Computed values

## alpha-aluminium oxide (R-3c, no. 167), complex of an interstitial hydrogen atom and calcium substituting for aluminum (H$_{i}$–Ca$_{Al}$), charge +1, spin 1/2, about C1 symmetry
PBEsol on HSE06 geometries results
total net spin on aluminum atoms: -0.01 electrons
total net spin on calcium atoms: 0.02 electrons
total net spin on hydrogen atoms: 0.00 electrons
total net spin on oxygen atoms: 0.99 electrons

## wurtzite AlN (P63mc), B on Al's site next to C on N's site, charge +2, spin 1/2, about Cs symmetry
DFT-HSE06 results
total net spin on aluminum atoms: 0.14 electrons
total net spin on boron atoms: 0.00 electrons
total net spin on carbon atoms: 0.63 electrons
total net spin on nitrogen atoms: 0.23 electrons